Simulation summary

1. reaction OH* → H* + O* on Al/Rh-terminated RhAl(110) precovered with 5.9 Al(CH3) per nm², simulation cell of 1.01 nm² in the surface plane: RPBE//rev-vdW-DF2 (remark: not checked against measurements; the surface itself rearranges; an adsorbed state may be short-lived) reaction energy relative to isolated adsorbed species, without coadsorbate interactions 1.45 eV
2. surface reaction CH₃NC(CH)N* → CH₃NCCH* + N* over θ-CuAl₂(101) (Al/Cu termination): optB88-vdW//rev-vdW-DF2 (remark: not checked against measurements; the surface itself rearranges) reaction energy relative to isolated adsorbed species, without coadsorbate interactions 0.46 eV